the 180° (010) wall between ferroelectric domains of Pca21 orthorhombic Hf$_{0.833}$La$_{0.083}$Ta$_{0.083}$O$_2$ (tetragonal distortion pattern preserved across the wall, polar layers aligned, single random configuration of 216 sites) was studied in PBEsol on r2SCAN+rVV10 geometries (remark: not checked against measurements), where its E$_{DW}$ equals 281 mJ/m² and its average planar-wall motion barrier for one lattice step, O staying in its cation tetrahedron equals 70 mJ/m². the 180° (010) wall between ferroelectric domains of Pca21 orthorhombic Hf$_{0.944}$Y$_{0.028}$Nb$_{0.028}$O$_2$ (tetragonal distortion pattern preserved across the wall, polar layers aligned, single random configuration of 216 sites) was studied in r2SCAN+rVV10 (remark: not checked against measurements), where its E$_{DW}$ equals 454 mJ/m². Within HSE06 on r2SCAN+rVV10 geometries, the 180° (010) wall between ferroelectric domains of Pca21 orthorhombic Zr$_{0.875}$Ti$_{0.125}$O$_2$ (tetragonal distortion pattern reversed across the wall, polar layers aligned, Pbca-like at the wall, single random configuration of 168 sites) (remark: not checked against measurements) is found to have an E$_{DW}$ of 22 mJ/m² and a mean wall-motion energy barrier, wall kept planar, one step, with O crossing the cation plane of 207 mJ/m². the 180° domain wall on (010) in polar orthorhombic (Pca21) HfO2 (with the tetragonal pattern kept and the polar layers in register, strained across the polar axis by 0% along a and +1.5% along b) was studied in HSE06 on r2SCAN+rVV10 geometries (remark: not checked against measurements), where its E$_{DW}$ equals 335.8 mJ/m² and its barrier for rigid one-step wall motion, O staying in its cation tetrahedron equals 79.5 mJ/m². Within LDA on r2SCAN+rVV10 geometries, the 180° domain wall on (11-20) in wurtzite Al0.667Mg0.167Zr0.167N (the armchair inversion boundary, one random arrangement of 240 sites) (remark: not checked against measurements) is found to have an E$_{DW}$ of 236 mJ/m² and an average activation energy per unit wall area for moving a flat domain wall by one step of 145 mJ/m². Within HSE06 on r2SCAN+rVV10 geometries, the 180° (010) wall between ferroelectric domains of Pca21 orthorhombic Hf$_{0.875}$Zr$_{0.125}$O$_2$ (tetragonal distortion pattern reversed across the wall, polar layers aligned, Pbca-like at the wall, single random configuration of 168 sites) (remark: not checked against measurements) is found to have an E$_{DW}$ of -19 mJ/m² and an average planar-wall motion barrier for one lattice step, O staying in its cation tetrahedron of 571 mJ/m².